Calculated properties

Crystal, Space group, Case, Functional, Remark, Result, experiment
Ca2LaTaO6, Pc, "Lu_Ca (4-fold site), 1/8 substitution", PBEsol, -, calculated largest energy gap near the Fermi level 4.062 eV; calculated E_LUMO − E_HOMO 0.000 eV, -
(010)-oriented VPd5 surface, Cmmm, film 5.7 angstroms in thickness, r²SCAN+rVV10, -, net magnetization 0.24 Bohr magnetons per atom, -
SrSiV2O8, P-3, -, r²SCAN0, -, calculated largest energy gap near the Fermi level 5.541 eV; calculated E_LUMO − E_HOMO 5.541 eV, -
CaBiO2I, Cmcm, -, HSE06, -, calculated largest energy gap near the Fermi level 3.774 eV; calculated E_LUMO − E_HOMO 3.774 eV, -
SrCdAsI, R-3m, -, r2SCAN, -, harmonic mean of the directional hole effective masses 0.336 m_0, -
CaLaNi4Ge2, P-6m2, -, PET-OMat-S (machine-learned potential), -, elastic stiffness constant C44 18.23 GPa; VRH Poisson's ratio 0.318; polycrystalline longitudinal elastic wave velocity vl 4.423 km s⁻¹; transverse acoustic velocity vT in polycrystalline form 2.286 km s⁻¹; Debye characteristic temperature from elastic data 291.0 K, -
Ga3AlN3P, Pm, "O substituting for N (site 1 of 3), 1 in 12", PBEsol, -, calculated E_LUMO − E_HOMO 0.000 eV, -
CoPd, P-6m2, -, r²SCAN+rVV10, -, calculated band gap 0.00 eV, "Pd0.5Co0.5 (alloy): band gap 0 eV (metallic, no gap)"
Si6CSn4Ge, P1, -, WC, doubtful: it includes the strain energy of another functional's geometry, formation enthalpy 0.24 eV atom⁻¹, -
Cd2SiGeP4, I-4, -, PBEsol, -, electron effective mass m* 0.23 m_0, -
RbCrCl3, P-1, "neutral V_Cr (4-fold site), supercell of 30 atoms", r²SCAN+rVV10, not the ground state, net spin magnetic moment per cell 18 Bohr magnetons; maximum spin magnetic moment on a single atom 3.578 Bohr magnetons, -
Na3AlAs2, Ibam, "neutral V_Al, supercell of 48 atoms", LDA, "doubtful: the moment doesn't fit the electron count, so bands are partly filled on this k-mesh", net spin magnetic moment per cell 1.587 Bohr magnetons; maximum spin magnetic moment on a single atom 0.135 Bohr magnetons, -
MgCd2ZnO4, P2/m, "neutral V_O (next to 3 Cd, 1 Mg and 2 Zn), supercell of 32 atoms", HSE06, -, average outward displacement of the defect's nearest neighbors -0.007 Å; maximum atomic displacement in the host lattice 0.306 Å, -
La6PSb5, C2/m, -, r2SCAN, -, atomic volume 34.0 Å³ per atom, -
Rb2NaLaF6, I4/m, -, PBEsol, -, electron effective mass m* 0.52 m_0, -
Ti4Fe3Ni, Pmmm, "Ta_Ti (next to 8 Fe), 1/16 substitution", HSE06, -, ΔE_sub 0.65 eV, -
(100)-oriented calcium orthostannate surface, Pbam, film 14.3 angstroms in thickness, optB88-vdW, -, calculated lowest direct bandgap 1.764 eV, bulk Ca2SnO4 (Pbam): band gap 5.05 eV
(10-10)-oriented TaMnGe surface, P-62m, film 22.2 angstroms in thickness, HSE12s, doubtful: it includes the strain energy of another functional's geometry, E_surf 2.46 J m⁻², -
post-titanite CaGe2O5, -, "Au_Ca, 1/4 substitution", vdW-DF-cx, -, net spin magnetic moment per cell 0.999 Bohr magnetons; maximum spin magnetic moment on a single atom 0.514 Bohr magnetons, -
HfS3, P21/m, "Bi substituting for Hf, 1 in 8", HSE06, "doubtful: the k-points may have missed a band edge, or a crossing of bands", calculated E_LUMO − E_HOMO 0.223 eV, -
Sr2TiNbB8, Immm, -, AM05, doubtful: it includes the strain energy of another functional's geometry, formation enthalpy -0.44 eV atom⁻¹, -
Mg3N2, Ia-3, "W substituting for Mg, 1 in 24", r²SCAN+D3(BJ), -, net spin magnetic moment per cell 2 Bohr magnetons; maximum spin magnetic moment on a single atom 0.815 Bohr magnetons, -
Cu3AgCd2Ge2Te8, C2, -, HSE06, doubtful: it includes the strain energy of another functional's geometry, "energy of mixing ΔE_mix (reference states: Cu2CdGeTe4 and Ag2CdGeTe4, both in space group I-42m) 2.962 meV atom⁻¹", -
(10-10)-oriented Ti3In3Al2 surface, P-62m, film 19.2 angstroms in thickness, r²SCAN+rVV10, -, electron work function 3.98 eV, -